At the r²SCAN+rVV10 level, a surface O atom (bonded to H and Si, and to Ta of the adsorbate; donating an H bond to O; 0.2 Å below the adsorbate-free surface's top heavy atom) beside intact adsorbed TaBr5 on α-cristobalite SiO2(101) surface with 4.9 single silanol groups per nm² (coverage 0.61 per nm²) shows an internuclear distance of the oxygen-hydrogen bond of 0.98 Å, an internuclear distance of the oxygen-silicon bond of 1.68 Å, a substrate–adsorbate bond distance d(O–Ta) of 2.33 Å and a H···O distance of the donated hydrogen bond of 2.18 Å.